First-principles data

rev-vdW-DF2 run on reaction Rh(acac)(CO)2* + O* → Rh(acac)(CO)* + CO2* on Rh(100), acac: acetylacetonate (remark: this method puts whole depositions too far uphill) finished: reaction energy (each species adsorbed separately) = 0.59 eV
DFT-PBEsol run on antipolar orthorhombic (Pbca) HfO2 with Sn on 6.25% of the cation sites, clamped to the polar phase's (001) plane at -2% biaxial strain, in its own lowest orientation, one quasi-random Hf30Sn2O64 cell (remark: not checked against measurements) finished: energy relative to the polar Pca21 film = -42.7 meV per formula unit